Hf3Se4Te2 (No. 12), at 2 GPa by vdW-DF-cx => electronic density of states near the Fermi level (within about 0.2 eV) 0.127 states/eV per atom
Ti2Ag2CoCuAl2 (No. 115) by DFT-HSE06 (remark: doubtful) => highest spin moment of any atom 1.957 μB
Ti2TaSn (No. 131), -1% biaxial strain in the (001) plane by optB88-vdW => electronic density of states near the Fermi level (within about 0.2 eV) 1.645 states/eV per atom
Bi2RuFeO6 (No. 8) by DFT-r2SCAN => net magnetic moment μ 0.6 μB/atom
TiSn3S6Se2 (No. 5) by DFT-PBEsol => a-axis length 12.46 Å, cell length b 7.330 Å, lattice parameter c 7.312 Å, mass per unit volume 4.517 g/cc, ⟨dNN⟩ 2.502 Å, conventional-cell β 123.9 deg
AgAu3Bi4O8 (No. 166) by DFT-r2SCAN => formation enthalpy -0.7 eV atom⁻¹
CoPt3Ni4 (P4/mmm) by SevenNet-l3i5 (machine-learned potential) => formation enthalpy -0.1 eV atom⁻¹
MgGa2Te4 (I422), at 4 GPa by DFT-r2SCAN => electronic density of states near the Fermi level (within about 0.2 eV) 0.055 states/eV per atom
Sc4ZrN5 (I4/m) by r²SCAN+SOC => electronic density of states near the Fermi level (within about 0.2 eV) 0.142 states/eV per atom
GeSi5 (No. 164), +2% uniaxial strain along [0001], other dimensions held by GFN1-xTB (tight binding) (remark: without LO-TO splitting) => highest optical phonon frequency at Γ 432 cm^-1
Ge4RuP4 (No. 1), -2.25% uniaxial strain along [100] by B3LYP => calculated Eg 2.4 eV
TiV15 (No. 221) by DFT-r2SCAN => mass per unit volume 6.249 g/cc, ⟨dNN⟩ 2.574 Å, a-axis length 5.998 Å, mean V-site bond distance (CN = 8) 2.594 Å
In4HgTe3 (Pmmm) by OFR2 (remark: doubtful: it includes the strain energy of another functional's geometry) => configurational energy (P2/c ordering taken as zero) 19.87 meV atom⁻¹
AuAl (No. 11) by PET-MAD-S 1.6 (machine-learned potential) (remark: doubtful: it relaxed to a cell whose proportions differ from the given one's by over 8%) => formation enthalpy -0.4 eV atom⁻¹; vs measured: AuAl (phase not stated): formation enthalpy -0.401 eV/atom (298 K)
C14H14Cl2N2OZn (No. 2) by r²SCAN+D3(BJ) => calculated Eg 2.1 eV
SrZnBiF (No. 129), +1.5% biaxial strain in the (001) plane by SevenNet-l3i5 (machine-learned potential) => energy difference ΔE with respect to the unstrained lattice 2.195 meV atom⁻¹, average in-plane normal stress (+ tensile, − compressive) 0.947 GPa